DFT results

Calculations on an O atom (bonded to 2 In and 2 Ga; 3.26 Å from the defect) at interstitial H (charge -1; as a hydroxyl; nearest metals Ga at 2.3 Å, In at 2.8 Å, In at 2.9 Å, In at 3.2 Å and In at 3.3 Å) in InGaZnO4 (amorphous) with HSE06 on r2SCAN geometries (remark: such values missed their lab check; a learned potential made the glass; it may ionize in a larger cell; metals trap two of the electrons, and in HSE06 such forms are almost never as stable as charge +1) yield a ¹⁷O quadrupole coupling C_Q (eQV_zz/h) of 2.57 MHz. With DFT (PBEsol), we obtain for the band of the Si-O stretch of O bonded to Hf and Si (mixed with the Hf-O stretch of O bonded to Hf and Si; one mode per cell) at the reacting site before the step Hf-O-H* + ZrCl4 → Hf-O-ZrCl3* + HCl (earlier: HfCl4 binds at O-H and loses Cl as HCl, then H2O replaces the grafted group's Cl with OH, releasing HCl (three times)) on α-cristobalite SiO2(101) with a single-silanol density of 4.9 nm⁻² (A_cell = 1.6 nm²) a mean bond distance of the stretching bonds of 1.619 Å. With HSE06 ΔSCF on r2SCAN+rVV10 geometries, we obtain for an N atom (in C4H12N2Sn; bonded to 2 C and Sn; N-C 1.45 Å, N-Sn 2.02 Å) of reacted Sn(NMe2)4 (split into C4H12Cl2N2Sn (with Cl2 from the slab, with no bond to the surface) and 2 × C2H6N (on Si)) on Si(100)-(2×1) with two Cl atoms per dimer, one at each end (θ = 0.85 nm⁻²) (remark: not checked against measurements; other products may be lower) a ΔBE(N 1s) relative to N bound to 2 C and Sn in TDMASn vapor of -0.02 eV. With optB88-vdW//rev-vdW-DF2, we obtain for the reaction RuCp2* → Ru(cyclo[CCHCHCHCH])(Cp)* + H* on Ru(0001) precovered with 7.5 NH per nm² (1.59 nm² cell) (remark: the same calculation in rev-vdW-DF2 missed its lab check on clean surfaces' barriers) an intrinsic activation energy of the surface step, from the adsorbed reactant of 0.66 eV. Calculations on the aqueous equilibrium [Ga(H2O)6]³⁺ + CH3O3S⁻ ⇌ [Ga(CH3O3S)(H2O)5]²⁺ + H2O (ligand, in any protonation state: methanesulfonate) with PBE0-D3(BJ)/SMD//B3LYP-D4 with 12 explicit outer waters (remark: the same calculation in ωB97M-V/SMD missed its lab check; the method's mean absolute error on like measurements is 2.2 log units) yield a base-10 logarithm of the binding constant K at 25 °C of 1.0. With r2SCAN+rVV10, we obtain for a suspended 6-cation-layer-thick membrane cut parallel to the (101) plane of polar orthorhombic HfO2 (Pmn2_1) (indexing cell: 3.4 × 5.1 × 3.8 Å, surfaces: bare, face naming: by as-cut polarization) (remark: not checked against measurements; the film left that phase as it relaxed, and what it became depends on the search) a mean Bader charge of the cations in cation layer 1 from the face the polarization points toward of 2.59 e, a mean Bader charge of the cations in cation layer 2 from the face the polarization points toward of 2.65 e, a mean Bader charge of the cations in cation layer 3 from the face the polarization points toward of 2.65 e, a mean Bader charge of the cations in cation layer 4 from the face the polarization points toward of 2.65 e, a mean Bader charge of the cations in cation layer 5 from the face the polarization points toward of 2.65 e and a mean Bader charge of the cations in cation layer 6 from the face the polarization points toward of 2.59 e. With ωB97M-V//ωB97X-D3(BJ), we obtain for the gas-phase dissociation SnMe2(SiH3)⁻ → SnMe(SiH3) + CH3⁻ (remark: not checked against measurements) a ΔE of dissociation at 0 K of 3.67 eV. Calculations on Cu on Hf's site in HfZrO4 [Pc] (net spin 3 μB at charge +2 and 4 μB at charge +1, in a metastable form at charge +1) with HISS (remark: the same atoms are lower as another defect; one charge is never the lowest (negative U)) yield a ΔQ (+2/+1) of 2.97 amu^½ Å and a max. atomic displacement, +2/+1 of 0.26 Å. With HSE06 hybrid DFT, we obtain for Cd replacing Al in aluminum nitride (AlN) (remark: not checked against measurements) a maximum stable charge state, q_max of 1 e and a q_min (lowest stable charge state) of -1 e. With DLPNO-CCSD(T)/CBS//B3LYP-D4 plus ωB97M-V/SMD solvation, we obtain for the aqueous oxidation of the Si-H bond of Si(SiH3)(CH3)(OH)-H (a cluster model of silicon with carbon) by H2O2 (1 M etchant, +3 explicit H2O, multi-step oxidation) (remark: this method missed its lab check) a Gibbs free energy barrier at 25 °C (largest rise from the reactants or any preceding minimum) of 125.6 kJ mol⁻¹ and a log10(k_Eyring/s⁻¹) per bond at 25 °C with 1 mol/L etchant of -9.2. Calculations on interstitial N2 in a-InGaZnO with In:Ga:Zn = 4:1:1 (charge 0, as an N2 molecule, with N bonded to Zn at 2.42 Å, and N bonded to no metal) with r2SCAN meta-GGA (remark: a learned potential made the glass) yield a N–N bond length of 1.096 Å, a maximum harmonic wavenumber ν̃_max of the defect atoms, host held fixed of 2363 1/cm and an average Bader charge of those N atoms of -0.05 e. With rev-vdW-DF2, we obtain for cyclo[CCH(O)CH2CH2CCHCH2CH](ads) + O(ads) → cyclo[CCH(O)CH2CH2CCHCHCH](ads) + OH(ads) on Rh(111) (remark: not checked against measurements) a ΔE_rxn (species adsorbed separately) of -0.36 eV. With PBE0-D3(BJ)//ωB97X-D3(BJ), we obtain for dissociative electron attachment to gas-phase TaH5 yielding TaH4⁻ + H (remark: not checked against measurements) a 0 K thermochemical limit for the reaction of 1.30 eV. Calculations on electron-impact cracking of GeCl3Br gas to GeCl2Br⁺ + Cl + 2e⁻ with ωB97M-V//ωB97X-D3(BJ) (remark: not checked against measurements) yield a 0 K thermochemical limit for the reaction of 12.08 eV.